Simulation summary

compound, symmetry, theory, remark, density of electronic states g(E) within roughly 0.2 eV on either side of the Fermi level [states/eV per atom], spin polarisation near the Fermi level [%], maximum atom-resolved spin moment [Bohr magnetons], "E_MCA (positive: easy axis, negative: easy plane) [meV per atom]", uniaxial magnetocrystalline anisotropy constant Ku (positive for easy axis) [MJ/m³], orbital magnetic moment μL of the most magnetic species [Bohr magnetons]
FeRhAg, P4/nmm, LDA, not the ground state, 1.092, -7.02, 2.462, 0.048, 0.552, 0.089